Computed values

(101̄0)-oriented 180° domain wall in Al₀.₉₁₇Yb₀.₀₈₃N with the wurtzite structure, the zigzag inversion boundary IDB*, one random arrangement of 216 sites / HSE06 on r2SCAN+rVV10 geometries (remark: not checked against measurements) / domain wall energy: 190 mJ/m² / average Peierls-type barrier for one-step motion of a flat domain wall: 524 mJ/m²
(100) 180° DW in polar Pca21-phase Hf₀.₅Zr₀.₅O₂, with the tetragonal pattern kept and the polar layers in register, cations ordered in planes that alternate along a / r2SCAN+rVV10 (remark: not checked against measurements) / domain wall energy: 247.3 mJ/m² / barrier for rigid one-step wall motion, O staying in its cation tetrahedron: 102.8 mJ/m² / polarization change across the domain wall, O staying in its cation tetrahedron: 108.0 μC/cm² / expansion normal to the domain wall: 2 pm
(010) 180° DW in polar Pca21-phase HfO₂, with the tetragonal pattern reversed and the polar layers in register, which is locally Pbca, at -1% biaxial strain across the polar axis / LDA on r2SCAN+rVV10 geometries (remark: not checked against measurements) / domain wall energy: -56.5 mJ/m² / barrier for rigid one-step wall motion, O staying in its cation tetrahedron: 529.4 mJ/m²
the 180° domain wall on (31-40) in wurtzite CdSe, an IDB* with a kink every 3½ cells, whose step moves those kinks, at +3% biaxial strain across the polar axis / HSE06 on r2SCAN+rVV10 geometries (remark: not checked against measurements) / domain wall energy: 74.4 mJ/m² / barrier to domain-wall propagation by one step, whole wall moving together: 34.8 mJ/m²
(101̄0)-oriented 180° domain wall in AlN with the wurtzite structure, the zigzag inversion boundary IDB* / r2SCAN meta-GGA (remark: not checked against measurements) / domain wall energy: 244.6 mJ/m² / barrier to domain-wall propagation by one step, whole wall moving together: 535.1 mJ/m² / polarisation difference between the two domains separated by the wall: 269.3 μC/cm²
(213̄0)-oriented 180° domain wall in SiC with the wurtzite structure, an IDB* with a kink every 2½ cells, whose step moves those kinks, at +2% biaxial strain across the polar axis / r2SCAN meta-GGA (remark: not checked against measurements) / domain wall energy: 471.6 mJ/m² / barrier to domain-wall propagation by one step, whole wall moving together: 352.1 mJ/m² / polarisation difference between the two domains separated by the wall: 366.5 μC/cm²
(101̄0)-oriented 180° domain wall in ZnSe with the wurtzite structure, the zigzag inversion boundary IDB*, at +3% biaxial strain across the polar axis / DFT (PBEsol) (remark: not checked against measurements) / domain wall energy: 101.6 mJ/m² / barrier to domain-wall propagation by one step, whole wall moving together: 201.3 mJ/m² / polarisation difference between the two domains separated by the wall: 110.0 μC/cm²
(010) 180° DW in polar Pca21-phase Zr₀.₇₅Hf₀.₂₅O₂, with the tetragonal pattern kept and the polar layers in register, cations ordered with one Hf in each 12-atom cell / r2SCAN meta-GGA (remark: not checked against measurements) / domain wall energy: 319.2 mJ/m² / barrier for rigid one-step wall motion, O staying in its cation tetrahedron: 30.8 mJ/m² / polarization change across the domain wall, O staying in its cation tetrahedron: 103.6 μC/cm²
(213̄0)-oriented 180° domain wall in Al₀.₈₇₀B₀.₁₃₀N with the wurtzite structure, an IDB* with a kink every 2½ cells, whose step moves those kinks, one random arrangement of 216 sites / PBEsol on r2SCAN+rVV10 geometries (remark: not checked against measurements) / domain wall energy: 294 mJ/m²
(101̄0)-oriented 180° domain wall in Al₀.₅₇₄Mg₀.₂₁₃Hf₀.₂₁₃N with the wurtzite structure, the zigzag inversion boundary IDB*, one random arrangement of 216 sites / PBEsol on r2SCAN+rVV10 geometries (remark: not checked against measurements) / domain wall energy: 174 mJ/m² / average Peierls-type barrier for one-step motion of a flat domain wall: 220 mJ/m²
(101̄0)-oriented 180° domain wall in Al₀.₉₂₆Y₀.₀₃₇B₀.₀₃₇N with the wurtzite structure, the zigzag inversion boundary IDB*, one random arrangement of 216 sites / PBEsol on r2SCAN+rVV10 geometries (remark: not checked against measurements) / domain wall energy: 228 mJ/m² / average Peierls-type barrier for one-step motion of a flat domain wall: 481 mJ/m²
(010) 180° DW in polar Pca21-phase ZrO₂, with the tetragonal pattern kept and the polar layers shifted by half a cell, strained across the polar axis by 0% along a and -3% along b / DFT (PBEsol) (remark: not checked against measurements) / domain wall energy: 346.9 mJ/m² / barrier for rigid one-step wall motion, O staying in its cation tetrahedron: 69.7 mJ/m² / polarization change across the domain wall, O staying in its cation tetrahedron: 121.6 μC/cm²
(314̄0)-oriented 180° domain wall in ZnO with the wurtzite structure, an IDB* with a kink every 3½ cells, whose step moves those kinks, at -4% biaxial strain across the polar axis / r2SCAN+rVV10 (remark: not checked against measurements) / domain wall energy: 264.1 mJ/m² / barrier to domain-wall propagation by one step, whole wall moving together: 111.4 mJ/m² / Ec for barrierless motion of the whole domain wall (0 K): 26 MV/cm / polarisation difference between the two domains separated by the wall: 207.7 μC/cm²
(101̄0)-oriented 180° domain wall in Al₀.₃₃₃Ga₀.₆₆₇N with the wurtzite structure, the zigzag inversion boundary IDB*, one random arrangement of 216 sites / r2SCAN on r2SCAN+rVV10 geometries (remark: not checked against measurements) / domain wall energy: 311 mJ/m² / average Peierls-type barrier for one-step motion of a flat domain wall: 559 mJ/m²
(112̄0)-oriented 180° domain wall in AlP with the wurtzite structure, the armchair inversion boundary, at -3% biaxial strain across the polar axis / r2SCAN+rVV10 (remark: not checked against measurements) / domain wall energy: 306.1 mJ/m² / barrier to domain-wall propagation by one step, whole wall moving together: 294.3 mJ/m² / polarisation difference between the two domains separated by the wall: 198.1 μC/cm²
the 180° domain wall on (11-20) in wurtzite MgTe, the armchair inversion boundary, at -3% biaxial strain across the polar axis / r2SCAN+rVV10 (remark: not checked against measurements) / domain wall energy: 111.6 mJ/m² / barrier to domain-wall propagation by one step, whole wall moving together: 108.5 mJ/m² / Ec for barrierless motion of the whole domain wall (0 K): 25 MV/cm / polarisation difference between the two domains separated by the wall: 96.2 μC/cm²
the 180° domain wall on (10-10) in wurtzite Ga0.500Sc0.500N, the zigzag inversion boundary IDB*, one random arrangement of 216 sites / r2SCAN+rVV10 (remark: not checked against measurements) / domain wall energy: 178 mJ/m² / average Peierls-type barrier for one-step motion of a flat domain wall: 164 mJ/m²
(010) 180° DW in polar Pca21-phase Hf₀.₈₈₉La₀.₀₅₆Ta₀.₀₅₆O₂, with the tetragonal pattern kept and the polar layers in register, one random arrangement of 216 sites / HSE06 on r2SCAN+rVV10 geometries (remark: not checked against measurements; a layer may have turned towards the monoclinic phase) / domain wall energy: 256 mJ/m²
the 180° domain wall on (11-20) in wurtzite Al0.750Mg0.125Zr0.125N, the armchair inversion boundary, one random arrangement of 240 sites / HSE06 on r2SCAN+rVV10 geometries (remark: not checked against measurements) / domain wall energy: 246 mJ/m² / average Peierls-type barrier for one-step motion of a flat domain wall: 183 mJ/m²
the 180° domain wall on (10-10) in wurtzite Al0.750Sc0.250N, the zigzag inversion boundary IDB*, one random arrangement of 216 sites / HSE06 on r2SCAN+rVV10 geometries (remark: not checked against measurements) / domain wall energy: 156 mJ/m² / average Peierls-type barrier for one-step motion of a flat domain wall: 380 mJ/m²
(101̄0)-oriented 180° domain wall in Ga₀.₅₈₃Y₀.₄₁₇N with the wurtzite structure, the zigzag inversion boundary IDB*, one random arrangement of 216 sites / r2SCAN+rVV10 (remark: not checked against measurements; the walls aren't all flat) / domain wall energy: 156 mJ/m² / average Peierls-type barrier for one-step motion of a flat domain wall: 214 mJ/m²
(101̄0)-oriented 180° domain wall in BeO with the wurtzite structure, the zigzag inversion boundary IDB*, at -2% biaxial strain across the polar axis / r2SCAN+rVV10 (remark: not checked against measurements) / domain wall energy: 250 mJ/m² / barrier to domain-wall propagation by one step, whole wall moving together: 581.3 mJ/m² / Ec for barrierless motion of the whole domain wall (0 K): 37 MV/cm / polarisation difference between the two domains separated by the wall: 261.2 μC/cm²
(010) 180° DW in polar Pca21-phase Zr₀.₉₂₉Ce₀.₀₇₁O₂, with the tetragonal pattern reversed and the polar layers in register, which is locally Pbca, one random arrangement of 168 sites / r2SCAN+rVV10 (remark: not checked against measurements) / domain wall energy: -25 mJ/m² / mean barrier for the wall to move one step, held flat (with oxygen crossing the cation plane): 215 mJ/m²
(101̄0)-oriented 180° domain wall in Al₀.₆₆₇Mg₀.₁₆₇Si₀.₁₆₇N with the wurtzite structure, the zigzag inversion boundary IDB*, one random arrangement of 216 sites / PBEsol on r2SCAN+rVV10 geometries (remark: not checked against measurements) / domain wall energy: 218 mJ/m² / average Peierls-type barrier for one-step motion of a flat domain wall: 547 mJ/m²
(213̄0)-oriented 180° domain wall in Al₀.₇₅₀Ga₀.₂₅₀N with the wurtzite structure, an IDB* with a kink every 2½ cells, whose step moves those kinks, one random arrangement of 216 sites / LDA on r2SCAN+rVV10 geometries (remark: not checked against measurements) / domain wall energy: 326 mJ/m²
(101̄0)-oriented 180° domain wall in MgS with the wurtzite structure, the zigzag inversion boundary IDB*, at +3% biaxial strain across the polar axis / LDA on r2SCAN+rVV10 geometries (remark: not checked against measurements) / domain wall energy: 64.4 mJ/m² / barrier to domain-wall propagation by one step, whole wall moving together: 102.9 mJ/m²
(112̄0)-oriented 180° domain wall in Al₀.₅₀₀Sc₀.₂₅₀Y₀.₂₅₀N with the wurtzite structure, the armchair inversion boundary, one random arrangement of 240 sites / r2SCAN+rVV10 (remark: not checked against measurements) / domain wall energy: 171 mJ/m² / average Peierls-type barrier for one-step motion of a flat domain wall: 127 mJ/m²
(213̄0)-oriented 180° domain wall in Al₀.₅₀₀Sc₀.₅₀₀N with the wurtzite structure, an IDB* with a kink every 2½ cells, whose step moves those kinks, one random arrangement of 216 sites / HSE06 on r2SCAN+rVV10 geometries (remark: not checked against measurements) / domain wall energy: 157 mJ/m²
(112̄0)-oriented 180° domain wall in Al₀.₉₁₇Y₀.₀₈₃N with the wurtzite structure, the armchair inversion boundary, one random arrangement of 240 sites / r2SCAN on r2SCAN+rVV10 geometries (remark: not checked against measurements) / domain wall energy: 233 mJ/m² / average Peierls-type barrier for one-step motion of a flat domain wall: 273 mJ/m²
(112̄0)-oriented 180° domain wall in Al₀.₆₆₇Mg₀.₁₆₇Ti₀.₁₆₇N with the wurtzite structure, the armchair inversion boundary, one random arrangement of 240 sites / LDA on r2SCAN+rVV10 geometries (remark: not checked against measurements) / domain wall energy: 251 mJ/m² / average Peierls-type barrier for one-step motion of a flat domain wall: 153 mJ/m²
the 180° domain wall on (010) in polar orthorhombic (Pca21) Hf0.250Zr0.750O2, with the tetragonal pattern kept and the polar layers in register, one random arrangement of 216 sites / LDA on r2SCAN+rVV10 geometries (remark: not checked against measurements) / domain wall energy: 373 mJ/m² / mean barrier for the wall to move one step, held flat (with oxygen staying in its cation tetrahedron): 19 mJ/m²
(314̄0)-oriented 180° domain wall in GaN with the wurtzite structure, an IDB* with a kink every 3½ cells, whose step moves those kinks, at +1% biaxial strain across the polar axis / r2SCAN meta-GGA (remark: not checked against measurements) / domain wall energy: 337.8 mJ/m² / barrier to domain-wall propagation by one step, whole wall moving together: 141.7 mJ/m² / polarisation difference between the two domains separated by the wall: 259.6 μC/cm²